Pt2ZnSi2 (space group C2/m) by r2SCAN => mean Bader basin volume V_Bader of Pt 21.4 Å³, mean Bader basin volume V_Bader of Zn 13.4 Å³, mean Bader basin volume V_Bader of Si 12.0 Å³
Y2Au3ZnAl4 (space group P-4m2, No. 115) by r2SCAN => mean Bader basin volume V_Bader of Y 16.5 Å³, mean Bader basin volume V_Bader of Au 34.0 Å³, mean Bader basin volume V_Bader of Zn 19.9 Å³, mean Bader basin volume V_Bader of Al 9.2 Å³